{"compound": "β-Si₃N₄ (10-10) surface with NH₂ and NH densities of 4.5 and 4.5 nm⁻², respectively", "system": "reaction NH2* + HCOOH → O2CH* + NH3 (surface group's replacement), 1.32 nm² cell", "method": "r2SCAN+rVV10", "Si-O internuclear distance across the new bond in the optimized product structure [angstrom]": 1.69}
{"compound": "Ta adatom on free-standing 1L 1H-MoS₂ with one top-face S atom exchanged for O", "method": "r2SCAN+rVV10", "remark": "not checked against measurements; a trap on the path costs more to leave; from below, a trap on the path costs more to leave", "ΔE‡ for downward passage through the sheet, relative to the landing site on the upper face [eV]": 2.29, "ΔE‡ for upward passage through the sheet, relative to the landing site on the lower face [eV]": 1.16}
{"compound": "amorphous SiO2 with 4.1 OH per nm²", "system": "reaction MoF6 → MoF5* + F* at a full inhibitor layer of acetic acid (bound by AcOH + OH* → C2H3O2* + H2O; 3.4 per nm²), 1.45 nm² cell", "method": "r2SCAN+rVV10", "remark": "not checked against measurements; one patch of a glass that a learned potential made; the slab has a lower form", "ΔEr for forming the adsorbed products from the non-interacting reactants [eV]": -0.18}
{"compound": "La₂O₃(0001) (hexagonal phase, clean surface)", "system": "C atom (in CH3O; bonded to 3 H and O, and to La of the surface) of reacted MeOH (split into CH3O (on La) and H (on La and O)), coverage 0.83 per nm²", "method": "PBEsol ΔSCF on r2SCAN+rVV10 geometries", "remark": "not checked against measurements; other products may be lower; a little less sure, as it converged slowly", "binding-energy shift of the C 1s XPS peak relative to C attached to 3 H and one O in gaseous methyl alcohol [eV]": -1.75}
{"compound": "the gas-phase dissociative ionization e⁻ + MoO2Cl(OEt) → MoOCl(OEt) + O⁺ + 2 e⁻", "method": "CCSD(T)//ωB97X-D3(BJ)", "remark": "not checked against measurements; a large triples correction", "thermodynamic energy threshold E_thr at 0 K [eV]": 19.93}
{"compound": "the bcc Mo(110) / 7.1 N atoms per nm² / bcc Mo(110) junction", "system": "listed from the bottom up, close-packed rows parallel", "method": "r2SCAN + Landauer transport", "remark": "this method missed its lab check on sharp joins of pure metals; an idealized interface", "specific resistance [fΩ m²]": 0.879, "mean electron reflectivity [%]": 50.4, "areal Landauer conductance [×10¹⁵ S/m²]": 0.5737}
{"compound": "In-substituted wurtzite Zn₀.₆₇Mg₀.₃₃O (cation-site fraction 8.33%) with compensating cation vacancies (cation-site fraction 4.17%)", "system": "stress-free, one quasi-random Zn26Mg16In4O48 cell", "method": "r2SCAN+rVV10", "remark": "not checked against measurements", "square of the thickness-mode electromechanical coupling factor kt [%]": 39.0}
{"compound": "melt-quenched amorphous InGaZnO₄ (quench rate 270 K/ps)", "system": "O atom (bonded to 1 In, 1 Ga and 1 Zn at 1.84 to 2.08 Å), defect-free, quenched sample 8", "method": "r2SCAN with semicore states", "remark": "such values missed their lab check; a learned potential made the glass", "C_Q(¹⁷O) [MHz]": 4.32}
{"compound": "gaseous BCl⁻", "system": "doublet, anion of: boron monochloride", "method": "ωB97X-D3(BJ)", "remark": "more diffuse functions might bind the anion more; the ion is at best metastable", "B–Cl distance [angstrom]": 1.890}
{"compound": "clean Cu(111)", "system": "Mo atom (in Cl4Mo; bonded to 4 Cl, and to 3 Cu of the surface) of the adsorbed product of the step MoCl5 → MoCl4* + Cl*, coverage 1.14 per nm²", "method": "r2SCAN on r2SCAN+rVV10 geometries", "remark": "the product may have lower forms", "atoms-in-molecules (AIM) charge on Mo in the ground state [e]": 1.27, "atoms-in-molecules (AIM) charge on Mo with the core vacancy present and its charge counted [e]": 1.03, "on-site spin magnetic moment μs of Mo (ground state, no core hole) [μ_B]": 2.49, "site-resolved Mo spin moment after core-hole creation [μ_B]": 2.30, "core-hole-induced increase in the adsorbate's Bader electron count (overestimates CT)": 1.04}
{"compound": "the gas-phase reaction AsEt3 + H2O → AsEt2(OH) + C2H6", "method": "transition-state theory on ωB97M-V//PBE0-D3(BJ)", "remark": "not checked against measurements; the barrier from the reactants' complex may be much higher", "log10 of the rate per molecule in s⁻¹ at a co-reactant partial pressure of 100 Pa and 200 °C": -26.2, "log10 of the rate per molecule in s⁻¹ at a co-reactant partial pressure of 100 Pa and 300 °C": -21.1, "log10 of the rate per molecule in s⁻¹ at a co-reactant partial pressure of 100 Pa and 400 °C": -17.5}
{"compound": "adsorbed SiHF₃ on the Si-terminated (011) surface of MnP-type RhSi (axis convention b < a < c)", "method": "optB88-vdW//rev-vdW-DF2", "remark": "the same calculation in rev-vdW-DF2 missed its lab check", "adsorption energy (negative values indicate binding) [eV]": -0.31, "formation energy referenced to gas-phase HF, SiH₄ and H₂ [eV]": -4.38}